{"formula": "BAs", "sg": "F-43m", "case": "Lomer edge dislocation, Burgers vector 1/2⟨110⟩, line along ⟨110⟩, glide plane (001), core structure: 5/7 ring, dipole array with cores 16 Å apart", "xc": "r2SCAN", "remark": "not checked against measurements; the crystal between the cell's cores is strongly sheared", "most acute bond angle at the boron core [deg]": 94, "maximum bond angle at the B core [deg]": 132, "lowest Voronoi volume change per atom with respect to the bulk, B core [%]": -13.5, "maximum change in atomic Voronoi volume relative to bulk at the B core [%]": 24.4}